solid Ru3(CO)10(NO)2, molecular crystal, space group P21/c, 4 formula units per primitive cell; r2SCAN+rVV10//rev-vdW-DF2 (remark: the same calculation in rev-vdW-DF2 missed its lab check on differences between like compounds; the crystal wasn't fully relaxed); static sublimation energy (no vibrations): 125.0 kJ/mol; sublimation enthalpy at 298 K (estimated as the static energy minus 2RT): 120.0 kJ/mol